{"compound": "CsPbI3", "space_group": "Cmcm", "system": "+1.6% biaxial strain in the (001) plane", "method": "DFT (r2SCAN)", "lattice constant a [Å]": 4.859, "lattice constant b [Å]": 16.10, "lattice constant c [Å]": 12.27, "density [g/cm³]": 4.989, "mean distance to the nearest neighbour [Å]": 3.380, "shortest distance from Cs to its first shell of neighbours [Å]": 3.887}
{"compound": "MgVCl6", "space_group": "R-3", "method": "DFT (r2SCAN)", "density [g/cm³]": 2.741, "mean distance to the nearest neighbour [Å]": 2.341, "lattice constant a [Å]": 6.061, "lattice constant c [Å]": 16.45, "mean distance from the Cl site to its 2 nearest neighbours [Å]": 2.411}
{"compound": "orthorhombic Ti-Mo-Al compound Ti3MoAl2", "space_group": "Cmmm", "method": "PET-MAD-S 1.6 (machine-learned potential)", "shear modulus (Hill average) [GPa]": 57.16, "Young's modulus (Hill average) [GPa]": 148.9, "Poisson's ratio (Hill average)": 0.303, "longitudinal speed of sound in a polycrystal [km/s]": 6.303, "transverse speed of sound in a polycrystal [km/s]": 3.353, "elastic Debye temperature [K]": 442.9}
{"compound": "Rb2InH5", "space_group": "P4/mmm", "method": "hybrid DFT (HSE06)", "electron effective mass [electron masses]": 0.40}
{"compound": "rhombohedral Ti-Cr-Mo compound TiCr4Mo2", "space_group": "R-3m", "method": "DFT-PBEsol", "formation energy [eV per atom]": 0.0}
{"compound": "PdRu6", "space_group": "R-3m", "method": "r2SCAN+rVV10", "volume [Å³ per atom]": 14}
{"compound": "tetragonal Pt-Cu-Al compound Pt2Cu3Al5", "space_group": "P4/mmm", "system": "+3.6% [110] uniaxial strain", "method": "HSE12s", "theoretical band gap [eV]": 0.0}
{"compound": "tetragonal CaAgAsS4", "space_group": "I-4", "system": "I-4 configuration, 78% heteroatomic pairs", "method": "DFT-PBEsol", "volume [Å³ per atom]": 25}